## Ca1 Li2 Na2 P2 (R-3m, rhombohedral)
SG4 results
remark: doubtful
εs: 15.8

## InGaOSe2 (Cc)
DFT-PBEsol results
εs: 9.8

## S1 Se1 Tl1 Y1 (P-6m2, hexagonal), -1.2% uniaxial deformation along [0001]
DFT-r2SCAN results
εs: 20.8

## Ag2 Al2 S1 Se2 Te1 (P1, triclinic), at 6 gigapascals
DFT-r2SCAN results
εs: 8.9